Simulation summary

Formula & Symmetry & Functional & Result \\
\hline
tetragonal CrGa2 & P4/mmm & r²SCAN & mean Bader charge (Cr) 0.45 e; mean Bader charge (Ga) -0.22 e \\
rhombohedral Ba2UVO6 & R-3m & r²SCAN+U & mean Bader charge (Ba) 1.58 e; mean Bader charge (U) 2.72 e; mean Bader charge (V) 1.98 e; mean Bader charge (O) -1.31 e \\
Tutton salt Tl2Mn(SO4)2·6H2O & - & r²SCAN+U+rVV10 & mean Bader charge (Tl) 0.85 e; mean Bader charge (Mn) 1.61 e; mean Bader charge (H) 0.64 e; mean Bader charge (S) 4.06 e; mean Bader charge (O) -1.37 e \\
Y8Pt3Te4S & R-3m & r²SCAN+rVV10 & mean Bader charge (Y) 1.76 e; mean Bader charge (Pt) -2.30 e; mean Bader charge (Te) -1.40 e; mean Bader charge (S) -1.59 e \\
monoclinic Cs2Ce2ScS6 & C2/m & r²SCAN+rVV10 & mean Bader charge (Cs) 0.82 e; mean Bader charge (Ce) 1.95 e; mean Bader charge (Sc) 1.89 e; mean Bader charge (S) -1.24 e \\
cubic Li4RhF7 & F-43m & r²SCAN & mean Bader charge (Li) 0.91 e; mean Bader charge (Rh) 1.71 e; mean Bader charge (F) -0.76 e \\
orthorhombic Zr2NbPt & Ama2 & r²SCAN & mean Bader charge (Zr) 1.08 e; mean Bader charge (Nb) 0.29 e; mean Bader charge (Pt) -2.44 e \\
rhombohedral TaFe & R-3m & r²SCAN & mean Bader charge (Ta) 0.52 e; mean Bader charge (Fe) -0.52 e \\
hexagonal CaRh3GaSi & P-6m2 & r²SCAN & mean Bader charge (Ca) 1.45 e; mean Bader charge (Rh) -0.84 e; mean Bader charge (Ga) 0.37 e; mean Bader charge (Si) 0.70 e \\
orthorhombic NaNdGa4Se8 & Fddd & r²SCAN+rVV10 & mean Bader charge (Na) 0.88 e; mean Bader charge (Nd) 1.93 e; mean Bader charge (Ga) 1.08 e; mean Bader charge (Se) -0.89 e \\
hexagonal CeZnGe & P6_3/mmc & r²SCAN & mean Bader charge (Ce) 1.45 e; mean Bader charge (Zn) -0.27 e; mean Bader charge (Ge) -1.18 e \\
orthorhombic Rb5LaO4 & Pmmn & r²SCAN+rVV10 & mean Bader charge (Rb) 0.79 e; mean Bader charge (La) 1.89 e; mean Bader charge (O) -1.46 e \\